Calculated properties

1. CrWN₂ (space group Amm2, #38): r2SCAN EFG tensor eigenvalue V_zz for Cr 5.80 ×10²¹ V/m², (V_xx − V_yy)/V_zz at the Cr site 0.08, abs(C_Q) for Cr 21.1 MHz, maximum chromium nuclear quadrupole resonance (NQR) frequency 10.5 MHz, EFG tensor eigenvalue V_zz for W 3.84 ×10²¹ V/m², (V_xx − V_yy)/V_zz at the W site 0.42
2. RuIr₅ (space group Cmmm, #65): r2SCAN E_form 0.0 eV per atom
3. CoNi (space group R3̄m, #166): r2SCAN K_0 224 GPa
4. In₈IrO₈ (space group Fm3̄m, #225): r2SCAN electron occupation of the 5s subshell per indium atom 0.8, E_F-referenced center of mass of the occupied In 5s partial DOS -4.65 eV, electron occupation of the 5p subshell per indium atom 1.0, E_F-referenced center of mass of the occupied In 5p partial DOS -3.17 eV, electron occupation of the 5d subshell per iridium atom 8.2, E_F-referenced center of mass of the occupied Ir 5d partial DOS -1.30 eV
5. CsNaCeS3 (space group P21/m): r2SCAN+rVV10 energy above the ground-state hull 104 meV per atom, cohesive energy of the solid 4.29 eV per atom, theoretical density 3.60 g/cm3
6. SrHf₃As₄ (space group P6₃/mmc, #194): r2SCAN electron occupation of the 5d subshell per hafnium atom 3.0, electron occupation of the 4s subshell per arsenic atom 1.6, E_F-referenced center of mass of the occupied As 4s partial DOS -11.68 eV, electron occupation of the 4p subshell per arsenic atom 4.0, E_F-referenced center of mass of the occupied As 4p partial DOS -3.67 eV
7. SrCa₄Sn₁₅ (space group P4/mmm, #123): r2SCAN E_form -0.4 eV per atom
8. YIr6Ge4 (space group P-6m2): r2SCAN elastic stiffness constant C11 364 GPa, elastic stiffness constant C12 176 GPa, elastic stiffness constant C13 172 GPa, elastic stiffness constant C33 341 GPa, elastic stiffness constant C44 95.2 GPa